Crystal; Space group; Theory; Result
orthorhombic MgAlInSe4; Imma, #74; r2SCAN; "mass per unit volume 4.743 g cm⁻³; average nearest-neighbour interatomic distance 2.594 angstrom; cell parameter a 7.736 angstrom; b-axis length 7.865 angstrom; cell parameter along the c axis 11.09 angstrom; mean interatomic distance between aluminum and its 6 nearest neighbouring atoms 2.597 angstrom"
MgHg2S3; Imm2; r2SCAN; formation energy per atom -0.70 eV/atom